Si(100)-(2×1), with one OH and one H on each dimer, and every OH on the same side of the row, recoil ejection of Si(OH) from the surface, kick along the outward normal to the group Si(OH) as a whole, which has 3 Si-Si bonds to the surface and whose Si lies 2.04 Å below the highest atom, 1.18 nm² cell at 0 K, one trajectory after a recoil of 8.674 eV
functional: r2SCAN molecular dynamics
ΔE_pot(t = 101.46 fs): 6.67 eV
ΔE_pot(t = 127.64 fs): 7.02 eV

bare W(100) slab, one impact of a neutral 8 eV He atom, incident along the normal, on a line that passes 1.36 Å from W at the top and 1.23 Å from W 1.5 Å below the top, slab at 0 K, depths below the host's highest atom, negative above it
functional: r2SCAN molecular dynamics
remark: one trajectory, not a mean
ΔE_pot(t = 100.5 fs): 0.75 eV

bare Pt(111) slab, one impact of a neutral 4 eV Xe atom, incident at 45° from the normal, on a line that passes 1.61 Å from Pt at the top and 1.20 Å from Pt at the top, slab at 0 K, depths below the host's highest atom, negative above it
functional: r2SCAN molecular dynamics
remark: one trajectory, not a mean
ΔE_pot(t = 1.3 fs): -0.06 eV
ΔE_pot(t = 27.2 fs): -0.10 eV
ΔE_pot(t = 53.6 fs): -0.12 eV
ΔE_pot(t = 80.1 fs): -0.05 eV
ΔE_pot(t = 107.2 fs): 0.45 eV
ΔE_pot(t = 130.8 fs): 1.19 eV

F-modified Cu(111) (4.6 F nm⁻² added to the bare surface), recoil ejection of F from the surface, kick along the outward normal to the F atom, which has 3 F-Cu bonds to the surface and is outermost, 0.66 nm² cell at 0 K, one trajectory after a recoil of 4.279 eV
functional: r2SCAN molecular dynamics
remark: the fragment may still share charge with the slab where its flight was stopped
ΔE_pot(t = 8.35 fs): 0.74 eV
ΔE_pot(t = 18.13 fs): 1.89 eV
ΔE_pot(t = 28.1 fs): 2.65 eV
ΔE_pot(t = 42.79 fs): 3.14 eV

β-Si3N4(0001) with 6.0 Si-H and 6.0 NH per nm², recoil ejection of NH from the surface, kick along the outward normal to the group NH as a whole, which has 2 N-Si bonds to the surface and whose N lies 1.22 Å below the highest atom, 1.50 nm² cell at 0 K, one trajectory after a recoil of 11.21 eV
functional: r2SCAN molecular dynamics
ΔE_pot(t = 80.44 fs): 8.69 eV
ΔE_pot(t = 106.24 fs): 7.86 eV

bare monoclinic HfO2(-111), one impact of a neutral 35 eV Ar atom, incident along the normal, on a line that passes 0.80 Å from O 1.2 Å below the top and 1.59 Å from Hf 1.2 Å below the top, slab at 0 K, depths below the host's highest atom, negative above it
functional: r2SCAN molecular dynamics
remark: one trajectory, not a mean
ΔE_pot(t = 337.8 fs): 13.16 eV

Si0.5Ge0.5(100)-(2×1), with one H on each dimer atom, then modified (added HF: 0.8 per nm²), recoil ejection of SiHF from the surface, kick along the outward normal to the group SiHF as a whole, which has 2 Si-Si bonds to the surface and whose Si lies 1.47 Å below the highest atom, 1.22 nm² cell at 0 K, one trajectory after a recoil of 7.019 eV
functional: r2SCAN molecular dynamics
ΔE_pot(t = 151.3 fs): 5.04 eV

(0001) surface of graphite, one impact of a neutral 48 eV Ar atom, incident along the normal, aimed at a point 0.1 Å from the middle of the widest gap between the top atoms, on a line that passes 1.32 Å from C at the top and 1.36 Å from C at the top, slab at 0 K, depths below the host's highest atom, negative above it
functional: r2SCAN molecular dynamics
remark: one trajectory, not a mean
ΔE_pot(t = 57 fs): 26.76 eV
ΔE_pot(t = 74.9 fs): 22.56 eV
ΔE_pot(t = 86.1 fs): 21.81 eV
ΔE_pot(t = 96.7 fs): 23.40 eV
ΔE_pot(t = 107.6 fs): 23.79 eV
ΔE_pot(t = 149.7 fs): 14.52 eV